Simulation summary

[r2SCAN+D3(BJ)] NbWS4 in Cm, +2% biaxial strain in the (100) plane, other dimensions held: calculated band gap = 0.0 eV
[PET-MAD-S 1.6 (machine-learned potential)] ZrTaCSi in R3m: volume = 15 Å³/atom
[PBE0@PBE] chalcopyrite NaPN2 in I-42d, -2.4% biaxial strain in the (001) plane: calculated smallest direct gap = 7.003 eV
[PBE+D3] AuAgBrI in P3m1 (remark: doubtful: the gap is so narrow that the bands may be inverted): hole mass (harmonic mean over directions) = 0.547 m_e
[r²SCAN] Mo2SSe3, ultrathin sheet, ε_yy = +2%, other strain components zero, y in-plane and ⊥ shortest lattice vector (remark: doubtful): electron affinity = 3.9 eV
[r²SCAN] BP in P-6m2, biaxial ε_∥ = +2%, (0001) plane: electron effective mass = 0.35 m_e [observed: unstrained BP (zincblende, F-43m): electron mass 0.67 m_e (300 K)]
[r²SCAN] Pb5C3Ge2 in P3m1, at 0.5 GPa: lattice constant a = 3.758 Å, lattice constant c = 19.26 Å, density = 8.582 g/cm³, mean distance to the nearest neighbour = 2.442 Å, shortest distance from Pb to its first shell of neighbours = 2.278 Å, change in volume = -1.622 %
[SevenNet-0 (machine-learned potential)] CSnO4 in C2: bulk modulus = 82 GPa
[PBEsol] CsTe2O6 in R-3m, ε_biax = +2% in the (11-20) plane, all other strains zero: mean distance to the nearest neighbour = 2.108 Å, shortest distance from O to its first shell of neighbours = 1.940 Å, longest distance from O to its first shell of neighbours = 2.119 Å
[LDA] PdNiSi2 in Pmc2_1 (remark: doubtful: it includes the strain energy of another functional's geometry): formation energy = -0.6 eV/atom
[PBEsol] LiOsO3 in R-3c, biaxial ε_∥ = +0.75%, (0001) plane: volume = 10 Å³/atom
[PBEsol] MgZn2O3 in I-4m2, -0.5% biaxial strain in the (100) plane: lattice constant c = 13.46 Å, density = 4.769 g/cm³, mean distance to the nearest neighbour = 1.968 Å, shortest distance from Zn to its first shell of neighbours = 1.973 Å, longest distance from Zn to its first shell of neighbours = 1.977 Å, strain normal to the (100) plane = 0.472 %
[RPBE] AuAg3In4 in P3m1, uniaxial strain ∥ [0001]: +0.8%: density of states within about 0.2 eV of the Fermi level = 0.309 states/eV per atom
[PET-MAD-S 1.6 (machine-learned potential)] Zn2SSe in P3m1: volume = 21 Å³/atom
[PET-OMat-S (machine-learned potential)] KLiMoN2 in P-4m2 (remark: without LO-TO splitting): highest zone-center phonon = 652 cm-1
[HSE06] NiMnV2O7 in C2: magnetic moment = 0.6 μB/atom
[r2SCAN+D3(BJ)] SnReS2Se2 in P3m1: lattice constant a = 3.489 Å, lattice constant c = 24.47 Å, density = 6.784 g/cm³, mean distance to the nearest neighbour = 2.549 Å, shortest distance from S to its first shell of neighbours = 2.427 Å, longest distance from S to its first shell of neighbours = 2.574 Å
[MACE-MPA-0 (machine-learned potential)] WVO4 in Cmmm, uniaxial strain ∥ [100]: +2.4% (remark: doubtful: it relaxed to a cell whose proportions differ from the given one's by over 8%): volume = 12 Å³/atom
[B3LYP] CaCl2-type CaBr2 in Pnnm: calculated band gap = 6.3 eV
[GW (G0W0 from PBE)] Ga2AlBN4 in Pm, ε_biax = -3% in the (001) plane, all other strains zero: calculated smallest direct gap = 3.604 eV
[PET-OMat-S (machine-learned potential)] CrFeB in Fmmm: shear modulus (Hill average) = 150.8 GPa, Young's modulus (Hill average) = 369.1 GPa, highest zone-centre vibration of the computed cell = 627.5 cm⁻¹
[PBE] Pb2RuNbO6 in P4/mmm: volume = 13 Å³/atom
[LDA] TiZr2N3 in P-3m1: density = 7.002 g/cm³, mean distance to the nearest neighbour = 2.192 Å, lattice constant a = 3.127 Å, lattice constant c = 7.626 Å, mean distance from the Ti site to its 6 nearest neighbours = 2.143 Å
[mBJ] MgScAlO4 in R3m: calculated band gap = 4.4 eV